As measured, Al2O3 (phase not stated) has a formation enthalpy of -1676 kJ/mol (298.15 K). DFT-r2SCAN gives Rh2O3(II)-type aluminium oxide a formation energy of -3.21 eV per atom. DFT-r2SCAN gives MnRuCu3As [P4/nmm] a formation energy of -0.04 eV per atom. r2SCAN+rVV10 predicts that Zn4P2S [P4_32_12] has a volume of 18.6 Å³ per atom. DFT-r2SCAN predicts that Ga5Ge2Bi [Cm] has a formation energy of 0.04 eV per atom. DFT-r2SCAN predicts that GdCo [R-3m] has a bulk modulus of 54 GPa. DFT-r2SCAN predicts that ScGaHfO5 [P2/m] has a computed least direct gap of 4.47 eV. DFT-r2SCAN predicts that the (20-1) surface of Fe5Co2Al7 [P2/m] has a surface energy of 2.26 J/m². DFT-HSE06 predicts that Bi4Tc3O12 [Aea2] has a computed band gap of 2.41 eV. DFT-r2SCAN predicts that a (1 0 3) slab of CuAuGa2Al2 [P4mm] has a surface energy of 1.16 J/m². DFT-r2SCAN predicts that YCoSi2 [R-3m] has a density of 5.25 g/cm³, an energy above competing phases of 16 meV/atom, a cohesive energy of 5.28 eV/atom and a states at Fermi level of 0.40 per eV per atom. DFT-r2SCAN gives Ba6In4NOClF24 [Pm] a magnetic moment of 0.00 μB per atom. DFT-r2SCAN gives a (1 1 2) slab of LuTaRu4Sn2 [P4/mmm] a work function of 4.18 eV. PBEsol+DMFT at 600 K with J = 0 eV and a fixed double counting, paramagnetic gives CoNi [P-3m1] (j: 0.0, double counting: fixed, bands: pbesol, kelvin: 600) a paramagnet's gap by DMFT of 0.0 eV, a mass enhancement by DMFT of 1.77, an electronic heat capacity coefficient γ by DMFT, per formula unit of 19.1 mJ/(mol K²), a paramagnet's largest lasting local moment along one axis by DMFT of 0.25 μB and a largest instantaneous local moment along one axis by DMFT of 1.33 μB. r2SCAN+rVV10 predicts that SnTaO4 [Pnna] has a magnetic moment of 0.00 μB per atom. DFT-r2SCAN gives the (110) surface of TiCo2As [Fm-3m] a work function of 4.33 eV. r2SCAN+U predicts that CuFeRh2O5 [P6_3/mmc] has a gain of the lowest order found, collinear or not, over the try's own of 20.2 meV per magnetic atom, a gain of a non-collinear order with the crystal held of 24.9 meV per magnetic atom, an angle between the nearest spins that lie on no one line of 120 °, a gain of a non-collinear order over the lowest collinear one of 20.2 meV per magnetic atom, a gain of a non-coplanar order over the lowest flat or collinear one of 0.0 meV per magnetic atom and a lead of the lowest order, collinear or not, over parallel spins of 315 meV per magnetic atom. DFT-r2SCAN gives BaW2O7 [P2_1/c] a density of 7.46 g/cm³, an energy above competing phases of 35 meV/atom and a cohesive energy of 6.40 eV/atom. DFT-r2SCAN gives TiMoPt2 [Pmmm] a density of 14.64 g/cm³, an energy above competing phases of 89 meV/atom, a cohesive energy of 6.07 eV/atom and a states at Fermi level of 0.62 per eV per atom. DFT-r2SCAN predicts that CoNi3Al4 [Im-3m] has a largest atomic moment of 1.21 μB, a magnetisation of 0.19 T, a size of the spin polarisation at Fermi level of 16 % and a lead of parallel spins over the best other order of 10 meV per magnetic atom. r2SCAN+rVV10 predicts that ZnSnSe2 [Pmn2_1] has a computed least direct gap of 0.89 eV. r2SCAN+U gives Li2Mn2GeO5 [Cmc2_1] a shear modulus of 32 GPa and a Young's modulus of 84 GPa. r2SCAN+rVV10 gives Mn3As [Cmcm] a density of 6.88 g/cm³, a cohesive energy of 3.66 eV/atom and a states at Fermi level of 0.34 per eV per atom. DFT-r2SCAN gives a (1 1 0) slab of CsLiSn2 [Fd-3m] (remark: perhaps lowered by a distortion) a surface energy of 0.30 J/m². r2SCAN+rVV10 gives ScCr2As2 [P4/nmm] a largest atomic moment of 3.21 μB, a magnetisation of 0.00 T, a size of the spin polarisation at Fermi level of 0.00 % and a lead of parallel spins over the best other order of -202 meV per magnetic atom.